Simulation summary

| compound | case | method | remark | C_Q (e²qQ/h) of ¹¹⁵In [MHz] | EFG asymmetry parameter η |
|---|---|---|---|---|---|
| a-InGaZnO4 (cooling rate 270 K/ps) | In atom (bonded to 6 O at 2.13 to 2.36 Å), defect-free, quenched sample 7 | r²SCAN | such values missed their lab check, which had only other elements; a learned potential made the glass | -198 | 0.68 |